Simulation summary

[r2SCAN meta-GGA] Sc2In2AlN5 in R-3m, R-3m order with 25% unlike pairs: hole mass (harmonic mean over directions) = 0.755 m_e, energy relative to the R-3m order with 0% unlike pairs = 11.02 meV/atom
[DFT (PBEsol)] rhombohedral ordered Al₂Si₁.₅Ge₀.₅O₇ in #166: hole mass (harmonic mean over directions) = 1.234 m_e, median energy of the optical transitions = 11.33 eV
[vdW-DF2] orthorhombic C₂H₁₀N₂Se₅ in #18: hole mass (harmonic mean over directions) = 2.396 m_e
[GFN1-xTB (tight binding)] pyrite-type SiN₂, -1.2% strain applied along the [001] axis (remark: doubtful): hole mass (harmonic mean over directions) = 1.202 m_e
[r2SCAN meta-GGA] KPH in P1, +1.5% uniaxial strain along [100] (remark: doubtful: this method may have relaxed the cell to another structure than the given one): hole mass (harmonic mean over directions) = 2.061 m_e, energy relative to the unstrained cell = 0.234 meV/atom, uniaxial stress, positive in tension = 0.252 GPa
[DFT (PBEsol)] rhombohedral Al₅Ga₂P₄As₃ in #160, (101̄0)-plane biaxial strain: +1.5%, cell clamped out of plane: hole mass (harmonic mean over directions) = 0.221 m_e, energy relative to the unstrained cell = 5.478 meV/atom, mean in-plane stress, positive in tension = 2.720 GPa
[mTASK] triclinic C₃H₇NO₂ in #2, external pressure of 1 GPa (remark: doubtful): hole mass (harmonic mean over directions) = 7.756 m_e
[PBEsol+U] triclinic ordered Mg₁.₅Zn₀.₅PbS₂Se in #1, in the unit cell of Mg₃ZnCd₂S₄Se₂: hole mass (harmonic mean over directions) = 0.927 m_e
[r2SCAN meta-GGA] theta-Al₂O₃, under +2.25% shear between [100] and [010]: hole mass (harmonic mean over directions) = 4.062 m_e, energy relative to the unstrained cell = 1.994 meV/atom, shear stress = 3.012 GPa
[DFT (PBEsol)] tetragonal Ga₂S₂Te in #109, (110) biaxial strain, ε = -2%: hole mass (harmonic mean over directions) = 0.457 m_e, energy relative to the unstrained cell = 3.932 meV/atom, mean in-plane stress, positive in tension = -1.166 GPa
[DFT (PBEsol)] monoclinic Be₃Cd₅S₇Te in #8: hole mass (harmonic mean over directions) = 0.509 m_e, median energy of the optical transitions = 5.567 eV
[r2SCAN meta-GGA] Ba3SrGe2O6 in P-3m1: hole mass (harmonic mean over directions) = 1.058 m_e
[r2SCAN+rVV10] rhombohedral SbCr₂AlO₆ in #146 (remark: doubtful): hole mass (harmonic mean over directions) = 2.034 m_e
[TASK] cubic SiBr₄ in #217, external pressure of 1 GPa: hole mass (harmonic mean over directions) = 1.518 m_e
[HSE06 hybrid DFT] rhombohedral NaCl₃ in #166, -0.5% strain applied along the [11̄00] axis (remark: doubtful): hole mass (harmonic mean over directions) = 2.283 m_e
[r2SCAN+rVV10] TiCl2 in Fmm2, +1% biaxial strain in the (010) plane: hole mass (harmonic mean over directions) = 1.311 m_e, energy relative to the unstrained cell = 1.811 meV/atom, mean in-plane stress, positive in tension = 1.700 GPa
[r2SCAN meta-GGA] Mg2Zn3Te5 in Imm2: hole mass (harmonic mean over directions) = 0.309 m_e
[DFT (PBEsol)] orthorhombic NaHCl₂ in #58: hole mass (harmonic mean over directions) = 1.359 m_e
[mBEEF] orthorhombic RbFr₃BrCl₃ in #38 (remark: doubtful): hole mass (harmonic mean over directions) = 2.108 m_e
[GAM] trigonal Al₄Ga₂AsP₅ in #156: hole mass (harmonic mean over directions) = 0.377 m_e, shear modulus (Hill average) = 52.36 GPa, Young's modulus (Hill average) = 128.6 GPa, elastic constant C11 = 157.7 GPa, elastic constant C12 = 44.64 GPa
[MN15-L] cubic Rn in #225 (remark: doubtful): hole mass (harmonic mean over directions) = 1.431 m_e
[DFT-LDA] monoclinic ordered Cs₀.₅Rb₀.₅Ag₃Te₂ in #12, +1.6% strain along [001], no Poisson relaxation (remark: doubtful: the result may have an error that comes from the set-up or the analysis): hole mass (harmonic mean over directions) = 0.596 m_e
[r2SCAN+D3(BJ)] monoclinic Pt₂HfS₆ in #12: hole mass (harmonic mean over directions) = 0.797 m_e
[r2SCAN meta-GGA] rhombohedral ordered K₀.₅Li₁.₅S in #166: hole mass (harmonic mean over directions) = 1.269 m_e
[TASK] MgPbZnSe3 in P63mc, at 6 GPa: hole mass (harmonic mean over directions) = 0.606 m_e
[r2SCAN meta-GGA] monoclinic BiO₂ in #15: hole mass (harmonic mean over directions) = 2.035 m_e
[PBEsol+U] K2NiF4-type TiSr₂O₄: hole mass (harmonic mean over directions) = 1.444 m_e
[r2SCAN+D3(BJ)] triclinic C₂₆H₁₈Se₂ in #2 (remark: doubtful: the cell isn't fully relaxed): hole mass (harmonic mean over directions) = 3.913 m_e
[DFT (PBEsol)] tetragonal Rb₂TeCl₄Br₂ in #139: hole mass (harmonic mean over directions) = 1.259 m_e
[MS-B86bl] cubic WO₃ in #221, external pressure of 20 GPa (remark: doubtful): hole mass (harmonic mean over directions) = 1.603 m_e
[r2SCAN meta-GGA] orthorhombic Bi₂BaO₄ in #63: hole mass (harmonic mean over directions) = 1.332 m_e
[DFT (PBEsol)] orthorhombic PtSr₂O₄ in #65: hole mass (harmonic mean over directions) = 1.407 m_e, shear modulus (Hill average) = 44.14 GPa, Young's modulus (Hill average) = 115.2 GPa, Poisson's ratio (Hill average) = 0.304, longitudinal speed of sound in a polycrystal = 5.034 km/s